Calculated properties

According to PET-OMAD-S (machine-learned potential), NbPtGa (F-43m) has a cell volume per atom of 18.0 A^3/atom.
According to r2SCAN-L, SrCaS2O8 (R-3) has a cell volume per atom of 12.8 A^3/atom.
At the PET-MAD-S 1.6 (machine-learned potential) level, InB3As4 (R3m) (at 10 GPa) shows a cell volume per atom of 15.2 A^3/atom.
At the CHGNet 0.3.0 (machine-learned potential) level, PtCu2 (P-3m1) shows a cell volume per atom of 13.5 A^3/atom.
At the r2SCAN level, ordered Ge2.5Si0.5N4 (F-43m) (+0.75% equibiaxial strain in (111)) shows a cell volume per atom of 9.7 A^3/atom.
At the HSE06+D3 level, H4SnNCl3 (R3) (at 3 GPa) shows a cell volume per atom of 17.0 A^3/atom.
According to WC, ordered Sn0.25Si0.75 (Pmmn) (-1.5% uniaxial strain parallel to [010]) has a cell volume per atom of 23.4 A^3/atom.
At the PBEsol level, RaCd2Sb2 (P-3m1) (at 2 GPa) shows a cell volume per atom of 31.2 A^3/atom.
According to r2SCAN, B2 CoAl (Pm-3m) has a cell volume per atom of 11.2 A^3/atom.
At the SevenNet-0 (machine-learned potential) level, CsKAs2O4 (C2) shows a cell volume per atom of 21.2 A^3/atom.
According to HSEsol, CoCu2Al3 (C2/m) has a cell volume per atom of 12.1 A^3/atom.
According to MACE-MPA-0 (machine-learned potential), LaNiAl4Ge2 (R-3m) has a cell volume per atom of 19.8 A^3/atom.
At the GFN1-xTB (tight binding) level, In2GaAlP4 (P3m1) shows a cell volume per atom of 24.0 A^3/atom.
At the PBEsol level, Zr3TaC2N2 (R-3m) (-1.5% equibiaxial strain in (0001)) shows a cell volume per atom of 11.6 A^3/atom.
At the AM05 level, Zr4TiNb3Ge4 (I-42m) shows a cell volume per atom of 18.1 A^3/atom.
According to SevenNet-l3i5 (machine-learned potential), Ba2IrZnN (P4/mmm) has a cell volume per atom of 25.3 A^3/atom.